Simulation summary

r2SCAN+rVV10 run on (100)-oriented Fe2Bi4O9 surface (C2, monoclinic) finished: surface formation energy = 0.87 J/m^2
DFT-r2SCAN run on (001)-oriented Ga2CuAsSe2 surface (I-4m2, tetragonal) finished: surface formation energy = 0.35 J/m^2
DFT-r2SCAN run on PbHg2F6 (P321), (10-11) surface finished: surface formation energy = 0.33 J/m^2
r2SCAN+rVV10 run on (100)-oriented InRbO2 surface (I-42d, tetragonal) finished: surface formation energy = 1.06 J/m^2
r2SCAN+rVV10 run on (101)-oriented BiCd4NaAs4 surface (P2/m, monoclinic) finished: surface formation energy = 0.59 J/m^2
DFT-r2SCAN run on (10-11)-oriented AlCrV surface (P-3m1, trigonal) finished: surface formation energy = 2.18 J/m^2
DFT-r2SCAN run on (103)-oriented Ga2BeS4 surface (I-4, tetragonal) finished: surface formation energy = 0.70 J/m^2
DFT-PBEsol run on (101)-oriented CoTaAs2 surface (Pnma, orthorhombic), spin polarisation off finished: surface formation energy = 0.90 J/m^2
DFT-r2SCAN run on (100)-oriented iron monoaluminide surface (P4/mmm, tetragonal) finished: surface formation energy = 2.28 J/m^2
DFT-r2SCAN run on (10-12)-oriented hafnium nitride surface (P6_3/mmc, hexagonal) finished: surface formation energy = 2.07 J/m^2
DFT-PBEsol run on (112)-oriented FeCrB2 surface (Pmc2_1, orthorhombic) finished: surface formation energy = 3.16 J/m^2
DFT-r2SCAN run on Sc2Zr2O7 (Amm2), (113) surface finished: surface formation energy = 1.07 J/m^2